Computed values

crystal & space group & case & functional & remark & result \\
\hline
polar orthorhombic hafnia & Pca2$_{1}$ & Al dopant on a Hf site complexed with a Ta dopant on a Hf site & r2SCAN & some electrons of Al_Hf–Ta_Hf(-6) may be the host's own; Al_Hf–Ta_Hf(-6) may not be converged & metastable (6−/7−) defect level above the top of the valence band 5.26 eV \\
CoB2O4 & C2/c & (100) surface, ending in B over 2 O, from the bulk band edges & HSE06 & - & CBM depth below vacuum 2.70 eV \\
BaMg$_{2}$P$_{2}$ & P-3m1 & (10-11) facet, terminated by Mg over P, from the bulk band edges & HSE06 & - & CBM depth below vacuum 2.14 eV \\
calcium scandate & Fd-3m & La dopant on a Ca site, in the growth limit that most favours this defect & r2SCAN with HSE06 band edges & further charges may be stable & formation energy in the +1 charge state with the Fermi level at the valence band maximum -4.25 eV \\
Ta$_{0.722}$Mo$_{0.278}$Si$_{2}$ & P6$_{2}$22 & random solid solution & r2SCAN & Its Ta was calculated without spin, though such an ion may have a moment. In our three tests the state with spin was the lower, so these values may be a wrong state's & atomic volume 14.1 Å³/atom \\
Ba10Cu5O17 & P-1 & (011) surface, ending in Ba5O5 over Cu5O7 & r2SCAN & - & Ba surface-atom displacement along the outward normal, referenced to the slab center 0.01 Å; O surface-atom displacement along the outward normal, referenced to the slab center -0.03 Å \\
CuNiSbS3 & P212121 & Cu on Ni's site, in the growth that favours it most & r2SCAN with HSE06 band edges & further charges may be stable & formation energy for E$_{F}$ in the middle of the band gap 0.41 eV \\
Li8Ta2O9 & P-1 & interstitial O & HSE06 & - & (2+/+) defect level above the top of the valence band 0.86 eV; (2+/+) defect level below the bottom of the conduction band 4.70 eV; (+/0) defect level above the top of the valence band 1.44 eV; (+/0) defect level below the bottom of the conduction band 4.12 eV; (0/−) defect level above the top of the valence band 1.77 eV; (0/−) defect level below the bottom of the conduction band 3.79 eV \\
gamma-manganese tetraphosphide & - & Mn_P + P_Mn antisite pair, charge: 0 & r2SCAN & - & energy required to interchange two atoms on nearby lattice sites 3.75 eV \\
CaIn$_{2}$P$_{2}$ & P6$_{3}$/mmc & O dopant on a P site & HSE06 & - & (−/2−) defect level above the top of the valence band 0.83 eV; (−/2−) defect level below the bottom of the conduction band 0.29 eV; (2−/3−) defect level above the top of the valence band 0.91 eV; (2−/3−) defect level below the bottom of the conduction band 0.21 eV \\
palladium iodate & Pbca & interstitial O, at the chemical potentials of the host's decomposition phases & r2SCAN+rVV10 with HSE06 band edges & - & formation energy in the +2 charge state with the Fermi level at the valence band maximum 0.57 eV; formation energy in the +1 charge state with the Fermi level at the valence band maximum 0.98 eV; formation energy in the 0 charge state with the Fermi level at the valence band maximum 1.79 eV; formation energy in the -1 charge state with the Fermi level at the valence band maximum 3.41 eV; formation energy in the -2 charge state with the Fermi level at the valence band maximum 5.34 eV \\
Tm$_{4}$O$_{4}$(BO$_{3}$)Cl & P2$_{1}$/c & Cl-on-O antisite defect, site multiplicity 4, Wyckoff letter e, coordinates 0.18 0.12 0.28 & r2SCAN with HSE06 band edges & - & ZPL position for hole capture by a center of charge 0 5.58 eV; Franck–Condon shift for hole capture at charge 0 1.26 eV; average phonon energy for hole capture in charge state 0 54 meV; lower bound on the HR factor for hole capture at charge 0 23.6; classical hole capture barrier from the configuration coordinate diagram (initial charge 0) 3.70 eV; peak emission energy E$_{em}$ for hole capture at charge 0 (if radiative) 4.32 eV \\
IrPTe & Pbca & H in an interstitial position, in the growth limit that most favours this defect & r2SCAN with HSE06 band edges & - & formation energy for E$_{F}$ in the middle of the band gap 1.78 eV \\
LaY$_{3}$O$_{6}$ & Ia-3 & (1 1 0) facet, terminated by O over YO, O and 2 La, from the bulk band edges & r2SCAN & - & VBM depth below vacuum 4.59 eV \\
YF3 & P-3c1 & self-trapped hole & r2SCAN & - & polaron binding energy 1.73 eV; E$_{t}$ − E$_{v}$ 4.62 eV; structural distortion energy ΔE$_{dist}$ 2.89 eV \\
CaFe3O5 & Cmcm & (001) surface, ending in O over Fe, from the bulk band edges & r2SCAN+U & - & VBM depth below vacuum 5.51 eV \\
Ca$_{7}$NbSi$_{4}$O$_{17}$F & Pc & H in an interstitial position, in the growth limit that most favours this defect & r2SCAN with HSE06 band edges & further charges may be stable & formation energy in the +1 charge state with the Fermi level at the valence band maximum -1.67 eV; formation energy in the -1 charge state with the Fermi level at the valence band maximum 6.33 eV \\
β-Si3N4 & P63/m & Ge on Si's site next to interstitial O & r2SCAN & the host may rearrange around Ge_Si–O_i(-2) & (0/2−) defect level above the top of the valence band 1.68 eV \\
thiospinel FeRh$_{2}$S$_{4}$ & - & (1 1 0) facet, terminated by FeRhS$_{2}$ over S and, on the other side, terminated by S over Rh & r2SCAN & - & average surface energy 1.09 J m⁻²; average of the principal surface stresses (mean of both faces, tension positive) 0.3 N/m \\
BeO & P63/m & (10-10) surface, ending in BeO over Be & r2SCAN & - & calculated surface electronic gap 6.30 eV \\
AgAlO2 & P63/mmc & Ag vacancy, in equilibrium with the phases into which the crystal would decompose & r2SCAN with HSE06 band edges & - & formation energy in the 0 charge state with the Fermi level at the valence band maximum 2.14 eV; formation energy in the -1 charge state with the Fermi level at the valence band maximum 2.28 eV \\
Li2MoO4 & R-3 & (11-20) surface, ending in O over 2 O & r2SCAN & - & height of occupied surface states above the valence-band maximum (VBM) 0.57 eV; mean in-plane tensile surface stress -0.6 N/m \\
Ca8AsP3I4 & R-3m & As on P's site & DD-RSH-CAM & - & (+/0) defect level above the top of the valence band 0.22 eV; (+/0) defect level below the bottom of the conduction band 2.53 eV \\
Mg$_{3}$WN$_{4}$ & Pmn2$_{1}$ & Mg-on-W antisite defect & r2SCAN with HSE06 band edges & - & emission bandwidth at 300 K for hole capture by a center of charge -2 0.44 eV \\